Crystal & Functional & Remark & dTS(Hf-Cl), breaking bond [Å] & abs(ν_imag) at the TS, rigid slab [1/cm] & Transition-state net Bader charge of the adsorbate [e] & ΔZPE‡ (forward) [eV] \\
\hline
dissociation of adsorbed Hf(NH)Cl4 into adsorbed Hf(NH)Cl3 and Cl on the Hf/N-terminated HfN(100) surface & rev-vdW-DF2 & the program warned about an electronic state; the barrier may be too low, as DFT didn't follow the whole path & 4.17 & 17 & -1.63 & -0.01 \\